First-principles data

- α-cristobalite SiO2(101) slab with single (Q3) silanols at a coverage of 4.9 nm⁻², C atom (in C9H24HfN3O3; bonded to 3 H and N; one of 3 alike) of the adsorbed product of the step O-Hf(NEtMe)3* + O3 → O-Hf(NEtMe)2(NMeCHMe-OOOH)* (earlier: Hf(NEtMe)4 binds at O-H and loses NEtMe as HNEtMe), coverage 0.61 per nm²: PBEsol ΔSCF on r²SCAN+rVV10 geometries (remark: not checked against measurements; the product may have lower forms) core-level C 1s binding-energy shift (relative to C bonded to 3 H and N in gaseous Hf(NEtMe)4, a mean over 4 such atoms) 0.00 eV
- polar orthorhombic HfO2 (space group Pca21, orthorhombic), substitutional W impurity at the Hf site (W_Hf), net spin 0 μB at charge +2 and 1 μB at charge +1: r2SCAN (remark: this method missed its lab check) transition level above valence band (+2/+1) 2.39 eV, transition level below conduction band (+2/+1) 2.55 eV